{"compound": "ZnVF6", "space_group": "C2/m", "method": "r2SCAN+U", "mean spins with what they induce (V) [μB]": 1}
{"compound": "Cu2NiS3", "space_group": "Imm2, orthorhombic", "method": "r²SCAN", "mean spins with what they induce (Ni) [μB]": 1.33}
{"compound": "ZnMnSe2", "space_group": "R3m, rhombohedral", "method": "r²SCAN", "mean spins with what they induce (Mn) [μB]": 4.87}
{"compound": "K2Co(SeO3)2", "space_group": "C2/m, monoclinic", "method": "r2SCAN+U", "mean spins with what they induce (Co) [μB]": 3}
{"compound": "ScCo2NiC", "space_group": "P4/mmm, tetragonal", "method": "r²SCAN", "mean spins with what they induce (Co) [μB]": 1.56}
{"compound": "CoMnO4", "space_group": "C2/c, monoclinic", "method": "r2SCAN+U", "mean spins with what they induce (Co) [μB]": 1, "mean spins with what they induce (Mn) [μB]": 3}
{"compound": "ZnCo2F6", "space_group": "P-31m, trigonal", "method": "r2SCAN+U", "mean spins with what they induce (Co) [μB]": 3}
{"compound": "Ti2V2O7", "space_group": "C2/m, monoclinic", "method": "r2SCAN+U", "mean spins with what they induce (V) [μB]": 2}
{"compound": "HfCrSi", "space_group": "Pnma, orthorhombic", "method": "r²SCAN", "mean spins with what they induce (Cr) [μB]": 2.31}
{"compound": "TlCoZrSe3", "space_group": "P21/m, monoclinic", "method": "r²SCAN", "mean spins with what they induce (Co) [μB]": 1.84}
{"compound": "TiBr2", "space_group": "P63mc, hexagonal", "method": "r2SCAN+U+rVV10", "mean spins with what they induce (Ti) [μB]": 2}
{"compound": "Nd3MnAlS7", "space_group": "P63, hexagonal", "method": "r²SCAN", "mean spins with what they induce (Mn) [μB]": 4.92}